Simulation summary

rhombohedral Pt4Pd2Co (space group R3m) by EAM (force field) -> lowest optical phonon at the zone centre (negative if imaginary) 35.21 cm⁻¹
LuScSi2 (space group Amm2) by PBEsol -> lowest optical phonon at the zone centre (negative if imaginary) 153.5 cm⁻¹
orthorhombic GaAl5Ni6 (space group Cmmm) by MACE-MPA-0 (machine-learned potential) -> lowest optical phonon at the zone centre (negative if imaginary) 86.98 cm⁻¹
trigonal Bi2TaHf3As2 (space group P3m1) by PET-OMAD-S (machine-learned potential) -> lowest optical phonon at the zone centre (negative if imaginary) 66.32 cm⁻¹
Ti2WFe3 (space group P4/mmm) by PBEsol -> lowest optical phonon at the zone centre (negative if imaginary) 103.2 cm⁻¹
Au7Cu2 (space group P-31m) by SevenNet-l3i5 (machine-learned potential) -> lowest optical phonon at the zone centre (negative if imaginary) 38.20 cm⁻¹
monoclinic CHP5O3 (space group Cc) by rVV10 -> lowest optical phonon at the zone centre (negative if imaginary) 66.32 cm⁻¹
triclinic C34H26 (space group P-1), at 1.5 GPa by rVV10 -> lowest optical phonon at the zone centre (negative if imaginary) 68.91 cm⁻¹
VMoCo8 (space group P4/m) by SevenNet-0 (machine-learned potential) -> lowest optical phonon at the zone centre (negative if imaginary) 123.8 cm⁻¹
vacancy-ordered double perovskite PtCs2Cl6 by PBEsol -> lowest optical phonon at the zone centre (negative if imaginary) 49.18 cm⁻¹, mean electronic relative permittivity 3.245, long-wavelength refractive index (mean over directions) 1.801, birefringence (extraordinary less ordinary index) 0.000; vs lab value: refractive index = 1.757 (cubic I1_1, at 589 nm)
delafossite CoPtO2 by PBEsol -> lowest optical phonon at the zone centre (negative if imaginary) 161.1 cm⁻¹
orthorhombic Ru3Si2B2 (space group Cmmm) by PET-MAD-S 1.6 (machine-learned potential) -> lowest optical phonon at the zone centre (negative if imaginary) 44.36 cm⁻¹
tetragonal Al3PtIr2 (space group P4/mmm) by rev-vdW-DF2 -> lowest optical phonon at the zone centre (negative if imaginary) 50.66 cm⁻¹
Co4Ga3Ge (space group P4/mmm) by PET-OMat-S (machine-learned potential) -> lowest optical phonon at the zone centre (negative if imaginary) 72.89 cm⁻¹
monoclinic Zr2HfInN4 (space group P2/m) by r2SCAN -> lowest optical phonon at the zone centre (negative if imaginary) 71.23 cm⁻¹
monoclinic Pt7Ta (space group C2/m) by GFN1-xTB (tight binding) -> lowest optical phonon at the zone centre (negative if imaginary) 45.90 cm⁻¹